First-principles data

Q: What does GGA-PBEsol give for the (10-10) surface plane of Mg3Li2Au in P-3m1 (16.1 Å thin film)?
A: The specific surface energy is 0.91 J/m².

Task: estimate the GGA-PBEsol result for the (110) surface plane of chromium tantalate in I4_1md (9.3 Å thin film).
Answer: specific surface energy 1.33 J/m²

Q: What does PBE+D3(BJ) give for the (11-20) surface of In3PAsSb in P3m1 (8.7 Å film) (remark: doubtful: it includes the strain energy of another functional's geometry)?
A: The specific surface energy is 0.57 J/m².

Q: What does r²SCAN give for the (001) surface plane of anti-rutile dititanium nitride (9.1 Å thin film)?
A: The specific surface energy is 2.92 J/m².

Q: What does PET-OMat-S (machine-learned potential) give for the (0001) surface plane of CrSn2 in P6_222 (7.4 Å thin film)?
A: The specific surface energy is 0.37 J/m².

Q: What does GGA-PBEsol give for the (001) surface plane of pseudobrookite-type magnesium dititanate (5.0 Å thin film)?
A: The specific surface energy is 1.36 J/m².

Q: What does SevenNet-0 (machine-learned potential) give for the (100) surface plane of Ni2InSb in Pmn2_1 (7.7 Å thin film)?
A: The specific surface energy is 0.81 J/m².

Task: estimate the WC result for the (311) surface of Al in Fm-3m (3.6 Å film) (remark: doubtful: it includes the strain energy of another functional's geometry).
Answer: specific surface energy 1.19 J/m²
As measured, Al (Fm-3m) has a mean surface energy of 1.14 J/m² (in ultra high vacuum or helium).

Q: What does PET-OMat-S (machine-learned potential) give for the (100) surface plane of NiAl5 in C2/m (6.7 Å thin film)?
A: The specific surface energy is 0.78 J/m².

Q: What does GGA-PBEsol give for the (001) surface of ZrSb in P213 (11.2 Å film)?
A: The specific surface energy is 1.30 J/m².

Task: estimate the r2SCAN+rVV10 result for the (001) surface plane of TiVSi4 in P2/c (4.1 Å thin film) (remark: doubtful: it includes the strain energy of another functional's geometry).
Answer: specific surface energy 2.40 J/m²

Q: What does r²SCAN give for the (111) surface plane of B32 LiZn (3.6 Å thin film) (remark: doubtful: it includes the strain energy of another functional's geometry)?
A: The specific surface energy is 0.58 J/m².

Q: What does MACE-MPA-0 (machine-learned potential) give for the (110) surface plane of Cs2TlFeF6 in Fm-3m (9.9 Å thin film)?
A: The specific surface energy is 0.28 J/m².

Task: estimate the r2SCAN+rVV10 result for the (11-20) surface plane of SnGeSeTe in R3m (8.4 Å thin film) (remark: doubtful: it includes the strain energy of another functional's geometry).
Answer: specific surface energy 0.36 J/m²

Task: estimate the GGA-PBE result for the (11-20) surface plane of iron monoantimonide in P6_3/mmc (4.0 Å thin film).
Answer: specific surface energy 0.87 J/m²

Task: estimate the RPBE result for the (110) surface plane of MgMnN2 in I-42d (6.4 Å thin film) (remark: doubtful: it includes the strain energy of another functional's geometry).
Answer: specific surface energy 1.18 J/m²

Q: What does MACE-MPA-0 (machine-learned potential) give for the (100) surface plane of AuCu in Pmmn (7.0 Å thin film)?
A: The specific surface energy is 1.10 J/m².

Task: estimate the r²SCAN result for the (110) surface plane of HfPtSi in Pnma (5.0 Å thin film) (remark: doubtful: it includes the strain energy of another functional's geometry).
Answer: specific surface energy 2.13 J/m²

Task: estimate the SCAN result for the (110) surface plane of rock-salt aluminum arsenide (13.0 Å thin film) (remark: doubtful: it includes the strain energy of another functional's geometry).
Answer: specific surface energy 0.75 J/m²

Q: What does MACE-MPA-0 (machine-learned potential) give for the (100) surface of TiTaCo2Si2 in Pmn21 (5.5 Å film)?
A: The specific surface energy is 2.80 J/m².

Q: What does PET-OMat-S (machine-learned potential) give for the (001) surface plane of MnP-type molybdenum monoarsenide (9.6 Å thin film)?
A: The specific surface energy is 1.71 J/m².

Task: estimate the LAK result for the (010) surface of LuSc2N3 in Immm (9.2 Å film) (remark: doubtful: it includes the strain energy of another functional's geometry).
Answer: specific surface energy 1.26 J/m²

Q: What does GGA-PBE give for the (11-20) surface of MgHgO2 in P3m1 (5.1 Å film) (remark: doubtful: it includes the strain energy of another functional's geometry)?
A: The specific surface energy is 0.88 J/m².

Task: estimate the EAM (force field) result for the (11-20) surface plane of FePtNi in P3m1 (6.7 Å thin film).
Answer: specific surface energy 2.46 J/m²